Computed values

Within HISS, a neutral Pt antisite on the Mn site in orthorhombic MnPt2Cu5 [Pbam] (32 atoms per supercell) is found to have a density of states within about 0.4 eV of the Fermi level of 0.203 states/eV per atom, a spin polarisation near the Fermi level of -0.70 %, a net spin moment of the cell of 4.696 μB and a largest spin moment on one atom of 4.438 μB.

monoclinic ordered Si0.25Ge0.75C [Cm] was studied in PET-OMat-S (machine-learned potential), where its volume equals 11.7 Å³/atom.

orthorhombic Ba3CaMg [Cmcm] was studied in PBEsol, where its density of states within about 0.2 eV of the Fermi level equals 1.564 states/eV per atom, its shear modulus (Hill average) equals 6.01 GPa, its Young's modulus (Hill average) equals 15.41 GPa, its Poisson's ratio (Hill average) equals 0.281, its longitudinal speed of sound in a polycrystal equals 2.425 km/s and its transverse speed of sound in a polycrystal equals 1.339 km/s.

Within r2SCAN, the (010) surface of PbCdSn2Te4 [C2/m] (11.1 Å film) is found to have an electron affinity of 4.07 eV.

Within SG4, Ca substituting for Mg in tetragonal MgRu2Al3 [P4/mmm] (substituted fraction x = 1/9) (remark: doubtful) is found to have a density of states within about 0.4 eV of the Fermi level of 0.299 states/eV per atom.

Within PBEsol, an orthorhombic CoNiB(010) slab [Fdd2] (4.6 Å thin film) is found to have a density of states within about 0.2 eV of the Fermi level of 0.917 states/eV per atom, a spin polarisation near the Fermi level of -45.97 % and a largest spin moment on one atom of 0.712 μB.

Within r2SCAN, tetragonal ordered AgCl0.5Br0.5 [I-42d] is found to have a lattice constant a of 6.076 Å, a lattice constant c of 12.36 Å, a density of 4.821 g/cm³, a mean distance to the nearest neighbour of 2.620 Å and a shortest distance between two atoms of 2.593 Å.

a tetragonal MgZrSn(100) slab [P4/nmm] (10.2 Å thin film) was studied in HSE06, where its calculated band gap equals 0.00 eV.

Within r2SCAN+SOC, a hexagonal MgPt2Ga(10-10) slab [P63/mmc] (11.0 Å thin film) is found to have a work function of 4.47 eV.

Ba2ZnAsSb [Cmc21] was studied in PBEsol, where its median energy of the optical transitions equals 2.329 eV.

Within PBEsol, Sr substituting for Y in tetragonal YSc2In3N6 [P4/mmm] (substituted fraction x = 1/4) is found to have a substitution energy of 4.27 eV.

monoclinic In2AlPSbAs [Pm] was studied in r2SCAN+rVV10 (remark: doubtful: it includes the strain energy of another functional's geometry), where its energy of formation equals -0.33 eV/atom.

a tetragonal Tl2SeI4(101) slab [I4/mmm] (11.7 Å thin film) was studied in LDA, where its ionization energy equals 5.43 eV.

Ti3ZnN [P63/mmc] was studied in HSE06, where its density of states within about 0.2 eV of the Fermi level equals 0.263 states/eV per atom.

Within EAM (force field), tetragonal ZrPd3 [I4/mmm] (remark: without LO-TO splitting) is found to have a top optical phonon of 213 cm-1.

A neutral Ag antisite on the Pd site in hexagonal ZrPdAg [P63/mmc] (36-atom cell, μi = μi(pure element)) was studied in HSE06 (remark: doubtful: it includes the strain energy of another functional's geometry), where its defect formation energy equals 1.67 eV.

Within PBEsol, a neutral Ta vacancy in Ti3TaC2N2 [R-3m] (32-atom cell) is found to have a density of states within about 0.4 eV of the Fermi level of 0.313 states/eV per atom.

Within HSEsol, I substituting for Te in trigonal HfPtSe2Te2 [P-3m1] (substituted fraction x = 1/8) is found to have a density of states within about 0.4 eV of the Fermi level of 0.217 states/eV per atom.

A 2D sheet of monoclinic TaW2S3Se3 [Cm] (number of layers: 3) was studied in HSE06+D3(BJ), where its calculated band gap equals 0.00 eV.

Within HSE06, a neutral Zr vacancy in Zr2Ta2MoC5 [C2/m] (30-atom cell, from the pure elements) (remark: doubtful: it includes the strain energy of another functional's geometry) is found to have a defect formation energy of 6.23 eV.

Within r2SCAN, a rhombohedral VO(11-20) slab [R-3m] (7.9 Å thin film) (remark: doubtful) is found to have a work function of 3.91 eV.

A neutral Pt vacancy (site 2 of 2) in Pt4PdS8 [R-3m] (26-atom cell) was studied in LDA, where its density of states within about 0.4 eV of the Fermi level equals 0.230 states/eV per atom.

a monoclinic Au6Ag5Ge(010) slab [C2/m] (8.6 Å thin film) was studied in HSE12s, where its calculated band gap equals 0.00 eV.

Within PBEsol, Mo substituting for Ta in tetragonal HfTaAg [P4/nmm] (substituted fraction x = 1/8) is found to have a density of states within about 0.4 eV of the Fermi level of 0.772 states/eV per atom.

Se substituting for As in monoclinic Cs2NiAs2 [C2/c] (substituted fraction x = 1/12) was studied in HLE17, where its net spin moment of the cell equals 1.002 μB and its largest spin moment on one atom equals 0.333 μB.

Within r2SCAN+SOC, triclinic Hf4NbMoC5N [P1] (remark: doubtful: it includes the strain energy of another functional's geometry) is found to have an energy of formation of -0.81 eV/atom.

trigonal Fe9PtPd2 [P-3m1] was studied in PBEsol+SOC, where its density of states within about 0.4 eV of the Fermi level equals 1.180 states/eV per atom, its largest spin moment on one atom equals 2.611 μB and its largest orbital moment on one atom, in size equals 0.077 μB.

Ag substituting for Cu in orthorhombic CaCu2O3 [Pmmn] (substituted fraction x = 1/16) was studied in r2SCAN, where its lattice constant a equals 4.178 Å, its lattice constant b equals 9.915 Å, its lattice constant c equals 3.572 Å, its mean distance from the doped site to its 4 nearest neighbours equals 2.229 Å and its change in volume per atom equals 1.023 %.

A 2D sheet of trigonal GaAlSeS [P3m1] (1 ML) was studied in PBEsol+D3 (remark: doubtful), where its ionization energy equals 5.59 eV.

Hf substituting for Ti in cubic TiFe3C [Pm-3m] (substituted fraction x = 1/8) was studied in HSE06, where its density of states within about 0.4 eV of the Fermi level equals 0.217 states/eV per atom.

trigonal GaAl2N2P [P3m1] was studied in WC (remark: doubtful: it includes the strain energy of another functional's geometry), where its energy of formation equals -0.72 eV/atom.

A neutral Sc antisite on the Ag site (14-fold site) in tetragonal Sc5Ag4Al [P4/mmm] (40 atoms per supercell) was studied in r2SCAN, where its mean outward shift of the defect site's first shell of neighbours equals 0.034 Å and its largest shift of a host atom equals 0.223 Å.